DFT results

r2SCAN run on cubic Hf6Al2N (space group Fm-3m, #225) finished: reflectance (λ = 450 nm) = 51 %, reflectance (λ = 550 nm) = 45 %, reflectance (λ = 633 nm) = 54 %, reflectance (λ = 650 nm) = 54 %
r2SCAN run on orthorhombic V3Mn (space group Cmcm, #63) finished: reflectance (λ = 450 nm) = 52 %, reflectance (λ = 550 nm) = 55 %, reflectance (λ = 633 nm) = 56 %, reflectance (λ = 650 nm) = 56 %
r2SCAN run on orthorhombic LaZn5Ga7 (space group Imm2, #44) finished: reflectance (λ = 450 nm) = 77 %, reflectance (λ = 550 nm) = 77 %, reflectance (λ = 633 nm) = 79 %, reflectance (λ = 650 nm) = 80 %
r2SCAN run on hexagonal LaNi2Al (space group P63/mmc, #194) finished: reflectance (λ = 450 nm) = 51 %, reflectance (λ = 550 nm) = 55 %, reflectance (λ = 633 nm) = 56 %, reflectance (λ = 650 nm) = 56 %